Computed values

| crystal | symmetry | case | experimental value | theory | remark | result |
|---|---|---|---|---|---|---|
| ordered GaTe₀.₅Se₀.₅ | P6̄m2 | - | - | rev-vdW-DF2 | - | theoretical E_LUMO − E_HOMO 0.116 eV |
| YScAl₄N₆ (yttrium scandium aluminum nitride) | Pm | - | - | PBE | - | orientationally averaged effective hole mass (harmonic average) 0.435 m_0 |
| Fe-Pt-Ni compound Fe₂PtNi | Pmmm | (110) facet, 6.4 Å film | - | PBE | - | WF 4.96 eV |
| Ni-Al compound Ni₂Al₅ | C2/m | (100) facet, 8.9 Å film | - | PBEsol | - | mean nearest-neighbour (NN) spacing 2.426 Å; slab thickness between the outermost nuclei 7.780 Å; shortest interatomic distance 2.360 Å |
| ordered CdSe₀.₅Te₀.₅ | P3m1 | - | - | PBEsol | - | theoretical minimum direct band gap 0.190 eV |
| ordered Hf₀.₅Ti₀.₅Si₂ | F222 | (110) facet, 8.5 Å film | - | PBEsol | - | surface energy γ 2.38 J/m2 |
| ordered Ta₀.₅Nb₀.₅P | P6̄m2 | (112̄0) facet, 6.6 Å film | - | PBE | - | mean nearest-neighbour (NN) spacing 2.483 Å; slab thickness between the outermost nuclei 5.097 Å; shortest interatomic distance 2.460 Å |
| 1T-SnSe₂ | P3̄m1 | - | formation enthalpy = -0.41919 eV/atom | r2SCAN+D3(BJ) | doubtful: it includes the strain energy of another functional's geometry | ΔE_f -0.45 eV per atom |
| SrTiO₃ (strontium titanium oxide) | P4/mmm | vanadium at the titanium position, under +1.5% of biaxial strain in the (001) plane, 16.7% V | - | r²SCAN | - | M_tot per cell 1 μB; largest on-site spin moment 0.707 μB |
| VNbO₄ (vanadium niobium oxide) | Pmma | - | - | PBEsol | - | volume per atom 17.6 Å³ per atom |
| Sc₂MnSe₄ (scandium manganese selenide) | I4₁/amd | Cr(Mn), 1 in 4 | - | PBE | - | M_tot per cell 19 μB; largest on-site spin moment 4.222 μB |
| TiSnSe4 | Imma | - | - | PBE | - | lowest optical phonon frequency at Γ (imaginary shown as negative) 23.68 cm-1 |